Simulation summary

With r²SCAN+rVV10, we obtain for a surface O atom (bonded to 3 Ti; accepting an H bond from N; 0.1 Å below the adsorbate-free surface's top heavy atom; one of 3 alike) beside reacted Mo(NMe2)4 (turned into C8H27MoN4 (with H3 from the slab, on O)) on O-terminated TiN(111) (1 ML of O on the sites of the next N layer, with H on one third of the O atoms) (surface coverage 1.08 nm⁻²) (remark: an idealized termination; other products may be lower) a d_min(O–Ti) of 1.96 angstrom, a longest O–Ti bond length of 2.00 angstrom and a H···acceptor distance of the hydrogen bond accepted from N of 1.78 angstrom.